Computed values

PET-OMat-S (machine-learned potential) predicts that Sb substituting for Mg in Mg2AgInS4 (I-42m) (1 in 10) has a substitution energy E_sub of 3.76 eV.
r2SCAN+rVV10 gives the point defect Ru_{Rh} in TiRh3 intermetallic (#194) (1-in-18 replacement) a substitution energy E_sub of 0.58 eV.